## intermetallic MnFe2Pd3 (space group P4/mmm)
vdW-DF-C09 results
remark: not the ground state
magnetic moment: 1.78 μB per atom

## CoNi3 (space group R-3m), +0.8% biaxial strain in the (0001) plane
MS-PBEl results
magnetic moment: 0.96 μB per atom
expt.: unstrained Co0.25Ni0.75 (alloy, Fm-3m): saturation moment per atom = 0.89 μB

## intermetallic MnRuNiGa (space group I-4m2)
PBEsol results
magnetic moment: 0.99 μB per atom

## intermetallic ScRhNi2 (space group P4/mmm)
optB86b-vdW results
magnetic moment: 0.18 μB per atom